Computed values

With r2SCAN+rVV10, we obtain for ordered In0.25Ga0.75Sb (space group P-43m) a minimum Ga–Sb interatomic distance of 2.66 Å and a minimum In–Sb interatomic distance of 2.78 Å.
With DFT-r2SCAN, we obtain for AgCuSe (space group Cm) a minimum Cu–Se interatomic distance of 2.28 Å and a minimum Ag–Se interatomic distance of 2.58 Å.
Calculations on RhAlCa2O6 (space group C2/m) with DFT-r2SCAN yield a minimum Al–O interatomic distance of 1.89 Å, a minimum Rh–O interatomic distance of 1.95 Å and a minimum Ca–O interatomic distance of 2.30 Å.
Calculations on SnLiS2 (space group R-3m) with DFT-r2SCAN yield a minimum Li–S interatomic distance of 2.67 Å and a minimum Sn–S interatomic distance of 2.71 Å.
Calculations on PdSrGeO5 (space group C2/c) with DFT-r2SCAN yield a minimum Ge–O interatomic distance of 1.76 Å, a minimum Pd–O interatomic distance of 1.96 Å and a minimum Sr–O interatomic distance of 2.37 Å.
With DFT-r2SCAN, we obtain for Cu4SrS3 (space group Cmcm) a minimum Cu–S interatomic distance of 2.25 Å and a minimum Sr–S interatomic distance of 3.06 Å.
With DFT-r2SCAN, we obtain for Nb2Co2Al (space group P4/mbm) a minimum Nb–Co interatomic distance of 2.47 Å and a minimum Co–Al interatomic distance of 2.69 Å.
Calculations on In5Zn3Ba2 (space group P-4m2) with DFT-r2SCAN yield a minimum Zn–In interatomic distance of 2.71 Å, a NN Zn–Zn separation of 2.73 Å, a NN In–In separation of 2.99 Å and a minimum Ba–In interatomic distance of 3.62 Å.